DFT results

SrO₆Br₂ in C2/c, #15 by GGA-PBEsol => bulk elastic modulus 30 GPa
Mg₃CuN in Pm3̄m, #221 by PET-OMat-S (machine-learned potential) => bulk elastic modulus 73 GPa
CdPtSi in Pnma by MACE-MPA-0 (machine-learned potential) (remark: doubtful: it relaxed to a cell whose proportions differ from the given one's by over 8%) => bulk elastic modulus 119 GPa
CuPdTi₂ in Pm, #6 by MACE-MPA-0 (machine-learned potential) => bulk elastic modulus 135 GPa
HfCr2AlC2 in P63/mmc by GGA-PBEsol => bulk elastic modulus 172 GPa
FeIr₃ in Pm3̄m, #221 by PET-OMat-S (machine-learned potential) => bulk elastic modulus 149 GPa
V11Mn in Immm by GGA-PBEsol => bulk elastic modulus 206 GPa
In3AlNAs3 in P3m1 by r²SCAN => bulk elastic modulus 71 GPa
Lu₆Zn₄CdSi in Cmmm, #65, on the lattice of Sc6Zn4CdSi by PET-MAD-S 1.6 (machine-learned potential) => bulk elastic modulus 99 GPa
FeIn₃ in P4₂/mnm, #136 by SevenNet-0 (machine-learned potential) (remark: doubtful: it relaxed to a cell whose proportions differ from the given one's by over 8%) => bulk elastic modulus 58 GPa
ScSb5Te9 in P3m1 by r²SCAN+D3(BJ) => bulk elastic modulus 31 GPa
FeAl₆Ge₂ in P6̄2m, #189 by HSE => bulk elastic modulus 94 GPa
ZrV2S in Cmcm, on the lattice of ZrTi2S by PET-OMat-S (machine-learned potential) => bulk elastic modulus 102 GPa
TiBi in P2₁3, #198, on the lattice of ZrBi by HSE12 => bulk elastic modulus 50 GPa
Zr₅Cu₃ in P4/mmm, #123 by EAM (force field) => bulk elastic modulus 97 GPa
VCrB₄ in Pmma, #51 by GGA-PBEsol => bulk elastic modulus 280 GPa
LaCdPSe in R3̄m, #166, on the lattice of LaCdPS by r²SCAN => bulk elastic modulus 73 GPa
Pd₆SbTe₂ in I4mm, #107 by PET-OMat-S (machine-learned potential) => bulk elastic modulus 90 GPa
B2 NiTi in Pm3̄m, #221 by GGA-PBEsol => bulk elastic modulus 179 GPa [observed: bulk modulus = 140 GPa (B2)]
CoPd₂PtTe₆ in R3̄, #148 by MACE-MPA-0 (machine-learned potential) => bulk elastic modulus 67 GPa
ZrZnSnAl in Pmmm, #47 by LDA => bulk elastic modulus 108 GPa
BaSiCl₆ in Fm3̄m, #225 by PET-MAD-S 1.6 (machine-learned potential) => bulk elastic modulus 25 GPa
MoCr3 in Cmcm by MACE-MPA-0 (machine-learned potential) => bulk elastic modulus 262 GPa
Li₆H₂ClF₃ in Cm, #8 by GGA-PBEsol => bulk elastic modulus 42 GPa